r²SCAN predicts that Hf2TiNiPd3As4 (space group No. 6) has a states at the Fermi level of 0.14 per eV per atom.